Computed values

According to r²SCAN+rVV10, Li2IrTlH6 in P-31m has a net moment of 0.00 μB/atom. According to r2SCAN, ScZrB2C in R3m has a net moment of 0.00 μB/atom. According to r2SCAN, corundum-type Rh2O3 has a net moment of 0.00 μB/atom. According to PBEsol, Li2SrHg2 in #139 has a net moment of 0.00 μB/atom. At the r²SCAN+U level, Mn3MoO6 in R3 (remark: the magnetic order is undecided) shows a net moment of 0.50 μB/atom. At the r2SCAN level, Cs4CaF6 in #166 shows a net moment of 0.00 μB/atom. According to r2SCAN, LiGaAl in #63 has a net moment of 0.00 μB/atom. At the r2SCAN level, Ru2RhB4 in #166 shows a net moment of 0.00 μB/atom. At the r²SCAN+rVV10 level, Li3Br3(ClO2)2 in C2 shows a net moment of 0.00 μB/atom. At the r²SCAN+rVV10 level, PbSn3S4 in Cmc21 shows a net moment of 0.00 μB/atom. At the r²SCAN+rVV10 level, SrGa2I4 in #65 shows a net moment of 0.00 μB/atom. According to r²SCAN+rVV10, CaGaSi in #187 has a net moment of 0.00 μB/atom.